{"compound": "In4P3Sb", "space_group": "R3m", "system": "neutral Sb vacancy, 32-atom cell", "method": "mBEEF", "remark": "doubtful", "total spin moment per cell [Bohr magnetons]": 0.491, "maximum local spin moment [Bohr magnetons]": 0.055}
{"compound": "U3Si", "space_group": "I4/mcm", "method": "r2SCAN+SOC", "N(E) within ~0.2 eV of EF [states/eV per atom]": 1.951}
{"compound": "rhombohedral RhCoPt2", "space_group": "R-3m", "system": "(11-20)-oriented surface, thickness t = 5.4 Å", "method": "r2SCAN", "N(E) within ~0.2 eV of EF [states/eV per atom]": 1.007, "near-EF spin polarization [%]": -63.57, "maximum local spin moment [Bohr magnetons]": 2.312}
{"compound": "tetragonal Au12AgZn3", "space_group": "P4/mmm", "system": "neutral vacancy on the Au sublattice (V_{Au}) (site 4 of 5), calculated in a cell of 32 atoms", "method": "r2SCAN", "N(E) within ~0.4 eV of EF [states/eV per atom]": 0.276}
{"compound": "hexagonal CaAgBi", "space_group": "P6_3mc", "system": "(10-10)-oriented surface, thickness t = 16.7 Å", "method": "PET-OMAD-S (machine-learned potential)", "γ_surf [J/m2]": 0.84}
{"compound": "RuWO5", "space_group": "Pmma", "system": "neutral O vacancy (next to 2 O, 1 Ru and 2 W), 28-atom cell", "method": "PBEsol", "N(E) within ~0.4 eV of EF [states/eV per atom]": 0.279}
{"compound": "tetragonal ordered Mg2.5Zn6.5Pt10Sn", "space_group": "I4", "system": "dopants close together", "method": "PBEsol", "N(E) within ~0.4 eV of EF [states/eV per atom]": 0.228}
{"compound": "tetragonal Mg4ZrZn5", "space_group": "P4/mmm", "system": "(1 1 0)-oriented surface, thickness t = 4.5 Å", "method": "r2SCAN+D3(BJ)", "WF [eV]": 3.61}